DFT results

PBEsol+D3(BJ) run on Ga2AlP2As [P3m1] finished: mean electron effective mass = 0.14 electron masses
rev-vdW-DF2 run on GeO₂Pb [#8], at 0.5 GPa finished: mean electron effective mass = 0.50 electron masses
DFT-PBE run on CuAu-ordered AlAs₂Ga [#115] finished: mean electron effective mass = 0.06 electron masses
DFT (LDA) run on spinel cadmium thioindate finished: mean electron effective mass = 0.11 electron masses [experimental value: electron mass = 0.17 m_e (Faraday effect)]
DFT-PBE run on Al₂BiLaO₆ [#155], +0.75% biaxial strain in the (0001) plane finished: mean electron effective mass = 0.33 electron masses
DFT-PBE run on BrCl₃Cu₄ [#156] finished: mean electron effective mass = 0.17 electron masses
DFT-r2SCAN run on ZrO2 [P42/nmc], +3% shear strain between [001] and [100] finished: mean electron effective mass = 0.85 electron masses
DFT-PBE run on SiTeO4 [Cmmm] finished: mean electron effective mass = 0.99 electron masses
mBJ run on BaH2GeO4 [I-42d] finished: mean electron effective mass = 0.56 electron masses
DFT-PBE run on Ga₂InLuO₆ [#164] finished: mean electron effective mass = 0.29 electron masses
DFT-PBEsol run on TiSn2Si3O12 [P2], +2% biaxial strain in the (100) plane finished: mean electron effective mass = 0.90 electron masses
DFT (LDA) run on Zn4Ta2O9 [P-3c1], +3% biaxial strain in the (10-10) plane finished: mean electron effective mass = 0.46 electron masses
PBEsol+D3(BJ) run on F₂HIn [#123], -0.8% biaxial strain in the (001) plane finished: mean electron effective mass = 0.29 electron masses
GLLB-SC run on BiSbSnTe₄, free-standing 2D crystal, +1.5% biaxial strain in its plane finished: mean electron effective mass = 0.13 electron masses
DFT-r2SCAN run on CsFeS2 [Immm], +1% uniaxial strain along [010] (remark: doubtful) finished: mean electron effective mass = 4.66 electron masses
DFT-PBEsol run on Ba2SrTi3O9 [Amm2], -1.5% biaxial strain in the (001) plane, other dimensions held finished: mean electron effective mass = 0.58 electron masses